DFT results

Compound & Case & Theory & Remark & Result \\
\hline
gaseous WO2I & name: iododioxotungsten & ωB97X-D3(BJ) & - & Hirshfeld charge on W 0.69 e; Hirshfeld partial charge on each oxygen atom -0.32 e; Hirshfeld charge on I -0.05 e; Hirshfeld spin population on the W atom 0.97; Hirshfeld spin population on each O atom 0.01; Hirshfeld spin population on the I atom 0.01 \\
gaseous W(NH3)⁻ & sextet, in loosely held pieces, anion of: amminetungsten & ωB97X-D3(BJ) & - & Hirshfeld charge on W -0.89 e; Hirshfeld spin population on the W atom 4.97 \\
gaseous WF6 & name: tungsten hexafluoride & ωB97X-D3(BJ) & - & Hirshfeld charge on W 0.99 e; Hirshfeld partial charge on each fluorine atom -0.17 e \\
gaseous WO2I2⁺ & doublet, cation of: diiododioxotungsten & ωB97X-D3(BJ) & - & Hirshfeld charge on W 0.76 e; Hirshfeld partial charge on each oxygen atom -0.23 e; Hirshfeld partial charge on each iodine atom 0.35 e; Hirshfeld spin population on the W atom -0.06; Hirshfeld spin population on each O atom 0.00; Hirshfeld spin population on each I atom 0.53 \\
gaseous WO2H⁺ & singlet, cation of: hydridodioxotungsten & ωB97X-D3(BJ) & - & Hirshfeld charge on W 1.28 e; Hirshfeld partial charge on each oxygen atom -0.15 e; Hirshfeld charge on H 0.02 e \\
gaseous W(SiMe3)F5⁻ & doublet, anion of: pentafluoro(trimethylsilyl)tungsten & ωB97X-D3(BJ) & - & Hirshfeld charge on W 0.57 e; Hirshfeld charge on the trimethylsilyl ligand -0.26 e; minimum Hirshfeld atomic charge q(F) -0.32 e; Hirshfeld charge of the most positive fluorine atom -0.21 e; Hirshfeld spin population on the W atom 0.79; Hirshfeld spin population on the trimethylsilyl ligand 0.03 \\
gaseous WHF2⁺ & triplet, cation of: difluorohydridotungsten & ωB97X-D3(BJ) & - & Hirshfeld charge on W 1.13 e; Hirshfeld charge on H 0.01 e; Hirshfeld partial charge on each fluorine atom -0.07 e; Hirshfeld spin population on the W atom 1.97; Hirshfeld spin population on the H atom 0.01; Hirshfeld spin population on each F atom 0.01 \\
gaseous WO2Br⁻ & singlet, anion of: bromodioxotungsten & ωB97X-D3(BJ) & - & Hirshfeld charge on W 0.20 e; Hirshfeld partial charge on each oxygen atom -0.45 e; Hirshfeld charge on Br -0.29 e \\
gaseous WO2H2 & name: dihydridodioxotungsten & ωB97X-D3(BJ) & - & Hirshfeld charge on W 0.78 e; Hirshfeld partial charge on each oxygen atom -0.30 e; Hirshfeld partial charge on each hydrogen atom -0.09 e \\
gaseous WO2H(OiPr)⁻ & doublet, anion of: hydrido(isopropoxo)dioxotungsten & ωB97X-D3(BJ) & - & Hirshfeld charge on W 0.47 e; charge from Hirshfeld population analysis on each terminal O bound to the central W -0.48 e; Hirshfeld atomic charge of the terminal H on the W centre -0.16 e; Hirshfeld charge of the isopropoxy group -0.35 e; Hirshfeld spin population on the W atom 0.82; Hirshfeld spin density on each terminal O of the central W atom 0.02 \\
gaseous W(iPr)F5⁺ & doublet, in loosely held pieces, cation of: pentafluoro(isopropyl)tungsten & ωB97X-D3(BJ) & DFT may falsely share the charge between the ion's pieces & Hirshfeld charge on W 1.04 e; minimum Hirshfeld atomic charge q(F) -0.13 e; Hirshfeld charge of the most positive fluorine atom -0.06 e; Hirshfeld spin population on the W atom 0.78; lowest Hirshfeld spin population on a single F atom 0.02; highest Hirshfeld atomic spin density on any F atom 0.07 \\
gaseous W(CO)3(NH3) & name: amminetricarbonyltungsten & ωB97X-D3(BJ) & - & Hirshfeld charge on W 0.23 e; lowest sum of C and O Hirshfeld charges within one carbonyl ligand -0.19 e; max. signed Hirshfeld charge on one CO ligand -0.17 e; Hirshfeld charge on the NH3 ligand 0.33 e \\
gaseous WClBr3⁻ & quartet, anion of: tribromochlorotungsten & ωB97X-D3(BJ) & - & Hirshfeld charge on W 0.20 e; Hirshfeld charge on Cl -0.30 e; Hirshfeld partial charge on each bromine atom -0.31 e; Hirshfeld spin population on the W atom 2.44; Hirshfeld spin population on the Cl atom 0.14; Hirshfeld spin population on each Br atom 0.14 \\
gaseous WOCl4⁻ & doublet, anion of: tetrachlorooxotungsten & ωB97X-D3(BJ) & - & Hirshfeld charge on W 0.49 e; Hirshfeld charge on O -0.31 e; Hirshfeld partial charge on each chlorine atom -0.29 e; Hirshfeld spin population on the W atom 0.81; Hirshfeld spin population on the O atom -0.03; Hirshfeld spin population on each Cl atom 0.06 \\
gaseous WBr4 & name: tungsten tetrabromide & ωB97X-D3(BJ) & - & Hirshfeld charge on W 0.36 e; Hirshfeld partial charge on each bromine atom -0.09 e; Hirshfeld spin population on the W atom 1.49; Hirshfeld spin population on each Br atom 0.13 \\
gaseous W(NtBu)2⁺ & doublet, cation of: bis(tert-butylimido)tungsten & ωB97X-D3(BJ) & - & Hirshfeld charge on W 0.89 e; Hirshfeld charge on each tert-butylimido ligand 0.06 e; Hirshfeld spin population on the W atom 1.11; Hirshfeld spin population on each tert-butylimido ligand -0.06 \\
gaseous WO2(OH)(OtBu)⁺ & doublet, cation of: (tert-butoxo)(hydroxo)dioxotungsten & ωB97X-D3(BJ) & - & Hirshfeld charge on W 0.98 e; charge from Hirshfeld population analysis on each terminal O bound to the central W -0.29 e; OH group charge (Hirshfeld) -0.03 e; OtBu Hirshfeld charge 0.64 e; Hirshfeld spin population on the W atom -0.01; Hirshfeld spin density on each terminal O of the central W atom 0.02 \\
gaseous WCl2(NH2)⁺ & triplet, cation of: amidodichlorotungsten & ωB97X-D3(BJ) & a ground state's spin is unsure & Hirshfeld charge on W 0.75 e; Hirshfeld partial charge on each chlorine atom 0.03 e; Hirshfeld charge on the NH2 ligand 0.19 e; Hirshfeld spin population on the W atom 1.82; Hirshfeld spin population on each Cl atom 0.11; Hirshfeld spin population ρ$_s$(amido) -0.03 \\
gaseous WO2H2⁻ & doublet, anion of: dihydridodioxotungsten & ωB97X-D3(BJ) & - & Hirshfeld charge on W 0.30 e; Hirshfeld partial charge on each oxygen atom -0.48 e; Hirshfeld partial charge on each hydrogen atom -0.17 e; Hirshfeld spin population on the W atom 0.90; Hirshfeld spin population on each O atom 0.01; Hirshfeld spin population on each H atom 0.04 \\
gaseous WF2(OH)⁺ & singlet, cation of: difluoro(hydroxo)tungsten & ωB97X-D3(BJ) & a ground state's spin is unsure & Hirshfeld charge on W 1.04 e; Hirshfeld partial charge on each fluorine atom -0.08 e; OH group charge (Hirshfeld) 0.11 e \\
gaseous WMe5⁺ & singlet, cation of: pentamethyltungsten & ωB97X-D3(BJ) & - & Hirshfeld charge on W 0.78 e; lowest Hirshfeld charge on a single methyl ligand 0.04 e; most positive net charge on a single CH3 ligand from Hirshfeld population analysis 0.05 e \\
gaseous WF5(OH)⁺ & doublet, cation of: pentafluoro(hydroxo)tungsten & ωB97X-D3(BJ) & - & Hirshfeld charge on W 1.12 e; minimum Hirshfeld atomic charge q(F) -0.10 e; Hirshfeld charge of the most positive fluorine atom -0.04 e; OH group charge (Hirshfeld) 0.32 e; Hirshfeld spin population on the W atom 0.01; lowest Hirshfeld spin population on a single F atom 0.00 \\
gaseous WCl5(NCO)⁻ & doublet, anion of: pentachloro(isocyanato)tungsten & ωB97X-D3(BJ) & - & Hirshfeld charge on W 0.50 e; minimum Hirshfeld atomic charge q(Cl) -0.25 e; Hirshfeld charge of the most positive chlorine atom -0.20 e; Hirshfeld charge on the isocyanato ligand -0.29 e; Hirshfeld spin population on the W atom 0.77; lowest Hirshfeld spin population on a single Cl atom -0.01 \\
gaseous WCl(OH)⁻ & quartet, anion of: chloro(hydroxo)tungsten & ωB97X-D3(BJ) & - & Hirshfeld charge on W -0.30 e; Hirshfeld charge on Cl -0.41 e; OH group charge (Hirshfeld) -0.30 e; Hirshfeld spin population on the W atom 2.86; Hirshfeld spin population on the Cl atom 0.09; Hirshfeld N$_α$ − N$_β$ for the hydroxo ligand 0.06 \\
gaseous WOS2 & name: oxodisulfidotungsten & ωB97X-D3(BJ) & - & Hirshfeld charge on W 0.70 e; Hirshfeld charge on O -0.30 e; Hirshfeld partial charge on each sulfur atom -0.20 e \\
gaseous W(CO)(NH3) & name: ammine(carbonyl)tungsten & ωB97X-D3(BJ) & - & Hirshfeld charge on W -0.18 e; q$_{Hirshfeld}$(CO) -0.10 e; Hirshfeld charge on the NH3 ligand 0.28 e; Hirshfeld spin population on the W atom 3.37; Hirshfeld spin population on the carbonyl ligand 0.59; Hirshfeld spin population on coordinated ammonia 0.04 \\
gaseous WOS⁺ & doublet, cation of: oxosulfidotungsten & ωB97X-D3(BJ) & - & Hirshfeld charge on W 1.06 e; Hirshfeld charge on O -0.17 e; Hirshfeld charge on S 0.11 e; Hirshfeld spin population on the W atom 1.12; Hirshfeld spin population on the O atom -0.02; Hirshfeld spin population on the S atom -0.09 \\
gaseous W(CO)2(NO)⁺ & singlet, cation of: dicarbonyl(nitrosyl)tungsten & ωB97X-D3(BJ) & - & Hirshfeld charge on W 0.75 e; net Hirshfeld charge of each carbonyl (CO) ligand 0.10 e; Hirshfeld charge on the nitrosyl ligand 0.05 e \\
gaseous W(NtBu) & name: (tert-butylimido)tungsten & ωB97X-D3(BJ) & - & Hirshfeld charge on W 0.10 e; Hirshfeld (stockholder) charge of the t-BuN moiety -0.11 e; Hirshfeld spin population on the W atom 2.10; Hirshfeld spin on the t-butylimido ligand -0.10 \\
gaseous WMe5 & name: pentamethyltungsten & ωB97X-D3(BJ) & - & Hirshfeld charge on W 0.58 e; lowest Hirshfeld charge on a single methyl ligand -0.13 e; most positive net charge on a single CH3 ligand from Hirshfeld population analysis -0.07 e; Hirshfeld spin population on the W atom 0.87; minimum stockholder (Hirshfeld) spin population summed over the atoms of one methyl ligand 0.01; highest Hirshfeld spin population among the methyl ligands 0.03 \\
gaseous W(CO)(N2)⁺ & sextet, cation of: carbonyl(dinitrogen)tungsten & ωB97X-D3(BJ) & - & Hirshfeld charge on W 0.54 e; q$_{Hirshfeld}$(CO) 0.21 e; Hirshfeld charge on the dinitrogen ligand 0.24 e; Hirshfeld spin population on the W atom 4.53; Hirshfeld spin population on the carbonyl ligand 0.32; Hirshfeld spin population on the dinitrogen ligand 0.15 \\
gaseous W(OMe)3⁺ & singlet, cation of: trimethoxotungsten & ωB97X-D3(BJ) & - & Hirshfeld charge on W 0.71 e; Hirshfeld charge per OMe ligand 0.10 e \\